## wurtzite BP (P63mc)
PBEsol results
lowest ω_opt(Γ) (< 0 if imaginary): 209.6 cm^-1
mean electronic dielectric constant ε_∞: 9.289
direction-averaged n(0): 3.048
optical birefringence (extraordinary minus ordinary): 0.083
experiment: BP (F-43m): refractive index 3; BP (zinc-blende, F-43m): electronic permittivity 8.2

## Ba3Sn2O7 (I4/mmm)
PET-OMat-S (machine-learned potential) results
compression modulus: 107 GPa

## trigonal CuP2BiSe6 (P-31c, trigonal), -1.5% uniaxial strain along [11-20]
PBE+D3(BJ) results
total energy per atom referenced to zero strain: 0.928 meV per atom
tension-positive uniaxial stress: -0.811 GPa

## monoclinic intermetallic CoPd2Ni (Cm, monoclinic)
MACE-MPA-0 (machine-learned potential) results
compression modulus: 177 GPa

## cubic intermetallic Ru2FePb (Fm-3m, cubic)
r2SCAN results
average Fermi velocity: 4.372 10⁵ m/s
maximum site-projected spin moment: 3.362 Bohr magnetons

## monoclinic scandium aluminum indium nitride (Sc2AlIn3N6) (C2/m, monoclinic)
r2SCAN results
lattice parameter along the a axis: 5.547 Å
b: 9.633 Å
length of lattice vector c: 5.510 Å
crystallographic density D_x: 6.525 g/cm3
⟨d_NN⟩: 2.184 Å
angle β between the conventional lattice vectors a and c: 109.5 degrees

## rhombohedral ordered Cd0.4Zn0.6O (R3m, rhombohedral)
LDA results
formation enthalpy: -1.5 eV atom⁻¹

## chalcopyrite BeSiN2 (I-42d), +2.4% uniaxial strain along [001]
PET-OMat-S+D3(BJ) (machine-learned potential) results
total energy per atom referenced to zero strain: 4.846 meV per atom
tension-positive uniaxial stress: 7.900 GPa

## rhombohedral Cd2AsBr (R3m, rhombohedral)
r2SCAN+rVV10 results
remark: doubtful: it includes the strain energy of another functional's geometry
formation enthalpy: -0.4 eV atom⁻¹

## rhombohedral gallium indium oxide (GaInO3) (R3c, rhombohedral)
PBEsol results
calculated energy gap: 1.7 eV
experiment: GaInO3 (β-Ga2O3 type, C2/m): band gap 3.3 eV (approximate)

## orthorhombic gold manganese titanium oxide (AuMn2TiO4) (Pmmm, orthorhombic)
LDA results
crystallographic density D_x: 7.806 g/cm3
⟨d_NN⟩: 2.023 Å
lattice parameter along the a axis: 2.968 Å
b: 4.030 Å
length of lattice vector c: 7.448 Å
mean Ti-site bond distance (CN = 6): 1.978 Å

## tetragonal strontium silver manganese arsenide (SrAgMnAs2) (I-4m2, tetragonal)
SevenNet-0 (machine-learned potential) results
lowest ω_opt(Γ) (< 0 if imaginary): 48.63 cm^-1